Computed values

1. gas-phase dissociation IrCp(cod) → Ir(cod) + Cp, cod: 1,5-cyclooctadiene: ωB97M-V//ωB97X-D3(BJ) (remark: not checked against measurements) bond strength (BDE, 0 K) 5.06 eV
2. loss of OH from Sc(OH)2 to give Sc(OH) in the gas phase: r²SCAN-D4//ωB97X-D3(BJ) (remark: not checked against measurements) bond strength (BDE, 0 K) 5.21 eV
3. SeF5 → SeF4 + F (gas phase): PBE0-D3(BJ)//ωB97X-D3(BJ) (remark: not checked against measurements) bond strength (BDE, 0 K) 1.30 eV
4. gas-phase dissociation SeCl(OEt) → Se(OEt) + Cl: ωB97M-V//ωB97X-D3(BJ) (remark: not checked against measurements) bond strength (BDE, 0 K) 2.64 eV
5. loss of CF3 from W(CF3)Cl5 to give WCl5 in the gas phase: ωB97M-V//ωB97X-D3(BJ) (remark: not checked against measurements) bond strength (BDE, 0 K) 0.81 eV
6. V + SH dissociation channel of the isolated V(SH) molecule: CCSD(T)//ωB97X-D3(BJ) (remark: not checked against measurements; a ground state's spin is unsure) bond strength (BDE, 0 K) 3.05 eV
7. gas-phase dissociation InMe(O2CH) → In(O2CH) + CH3: B2GP-PLYP-D3(BJ)//ωB97X-D3(BJ) (remark: not checked against measurements) bond strength (BDE, 0 K) 0.61 eV
8. the gas-phase dissociation ZrCl3(O2CH) → ZrCl3 + O2CH: PBE0-D3(BJ)//ωB97X-D3(BJ) (remark: not checked against measurements) bond strength (BDE, 0 K) 5.07 eV